Calculations on Ga2SbBi (11-20) (space group R3m, No. 160) (6.7 Å thick film) with DFT-PBE yield a specific surface energy of 0.38 J m⁻². With DFT-PBEsol, we obtain for the (111) surface of antifluorite Mg2Ge (space group Fm-3m) (14.7 Å film) a specific surface energy of 0.64 J m⁻². Calculations on the (100) surface plane of gallium antimonide (GaSb) (space group I-4m2, No. 119) (11.1 Å thick film) with PET-OMat-S (machine-learned potential) yield a specific surface energy of 0.21 J m⁻². Calculations on SiGe2N4 (010) (space group P21/m, No. 11) (4.5 Å thick film) with DFT-PBEsol yield a specific surface energy of 2.46 J m⁻². With SevenNet-l3i5 (machine-learned potential), we obtain for ScZnAlO4 (11-20) (space group R3m, No. 160) (8.0 Å thick film) a specific surface energy of 1.10 J m⁻². With DFT-PBEsol, we obtain for the (100) surface of R-Nb2O5 (space group C2/m) (12.9 Å film) a specific surface energy of 0.73 J m⁻². Calculations on the (10-10) surface of anti-CdI2-type Ti2O (space group P-3m1) (12.9 Å film) with DFT (LDA) (remark: doubtful: it includes the strain energy of another functional's geometry) yield a specific surface energy of 2.99 J m⁻². With EAM (force field), we obtain for FePtNi (11-20) (space group P3m1, No. 156) (5.3 Å thick film) a specific surface energy of 2.46 J m⁻². With r²SCAN+D3(BJ)-ATM, we obtain for CuZnO2 (110) (space group Pmma, No. 51) (7.9 Å thick film) (remark: doubtful: it includes the strain energy of another functional's geometry) a specific surface energy of 1.02 J m⁻². With DFT (LDA), we obtain for Hf2TaC3 (010) (space group Immm, No. 71) (9.1 Å thick film) (remark: doubtful: it includes the strain energy of another functional's geometry) a specific surface energy of 2.05 J m⁻². With PBE+D3, we obtain for 15R-zinc sulfide (11-20) (5.7 Å thick film) (remark: doubtful: it includes the strain energy of another functional's geometry) a specific surface energy of 0.72 J m⁻². Calculations on C14 SrMg2 (10-10) (16.8 Å thick film) with DFT-PBE yield a specific surface energy of 0.55 J m⁻².